First-principles data

HSE06 gives lithium metaarsenate [No. 15] a calculated bandgap of 5.31 eV.
HSE06 predicts that Ni3Ca2O8 [No. 12] has a calculated bandgap of 2.47 eV.
HSE06 predicts that Y2BaSe4 [No. 63] has a calculated bandgap of 1.76 eV.
HSE06 gives CoMnP2 [No. 11] a calculated bandgap of 0.00 eV.
r²SCAN gives Ag3MgAs2O8 [No. 1] a calculated bandgap of 0.35 eV.
HSE06 predicts that Cs5AuO5C [No. 25] has a calculated bandgap of 2.26 eV.
HSE06 predicts that CuSr2O2Cl [No. 166] has a calculated bandgap of 4.19 eV.
HSE06 predicts that HgRhF6 [R-3] has a calculated bandgap of 2.15 eV.